Simulation summary

Al5CoFe4 (space group P4/mmm, No. 123), (1 0 5) slab, slab: large
functional: learned potential, on a structure that it relaxed and DFT didn't
COOH adsorption energy from a machine learning potential (structure relaxed with that potential, not DFT): -0.97 eV
HCOO adsorption energy from a machine learning potential (structure relaxed with that potential, not DFT): -1.62 eV
ΔE_ads(COOH) − ΔE_ads(HCOO) predicted by a machine-learning force field (MLFF) on a structure relaxed by the MLFF rather than DFT: 0.65 eV

ZnFe (space group P4/mmm, No. 123), (1 0 1) slab, slab: large
functional: learned potential, on a structure that it relaxed and DFT didn't
COOH adsorption energy from a machine learning potential (structure relaxed with that potential, not DFT): -0.66 eV
HCOO adsorption energy from a machine learning potential (structure relaxed with that potential, not DFT): -1.49 eV
ΔE_ads(COOH) − ΔE_ads(HCOO) predicted by a machine-learning force field (MLFF) on a structure relaxed by the MLFF rather than DFT: 0.83 eV